Simulation summary

Calculations on CaH2S2 (P-3m1) with rVV10 yield a shear modulus (Hill average) of 10.38 GPa, a Young's modulus (Hill average) of 26.80 GPa, an elastic constant C11 of 43.57 GPa, an elastic constant C12 of 23.71 GPa and an elastic constant C13 of 10.67 GPa.
Calculations on MnRe<sub>2</sub>O<sub>8</sub> (P-3m1, trigonal) with rVV10 (remark: not the ground state) yield a calculated band gap of 1.19 eV.
With HSE06, we obtain for KHI<sub>2</sub> (R-3m, rhombohedral) (remark: doubtful) a transverse speed of sound in a polycrystal of 0.697 km/s and an elastic Debye temperature of 65.15 K.
With r2SCAN, we obtain for YLuTa<sub>2</sub>N<sub>4</sub>O<sub>2</sub> (Fmm2, orthorhombic) (in the LaLuTa<sub>2</sub>N<sub>4</sub>O<sub>2</sub> lattice) an electron effective mass of 0.50 electron masses.